compound	symmetry	theory	V/N [Å^3/atom]
tetragonal NaInAl2Te4	I422	r²SCAN+rVV10	29.4